Task: estimate the r2SCAN+rVV10 result for a potassium dopant on an aluminum site in GaAlSb2 (P-4m2) (alloy with ordered site occupancies).
Answer: nearest-neighbor K-Sb distance (charge state -1) 3.00 Å, Δr(K) from the lattice site, q = -1 1.18 Å, nearest-neighbor K-Sb distance (charge state -2) 3.05 Å and Δr(K) from the lattice site, q = -2 1.23 Å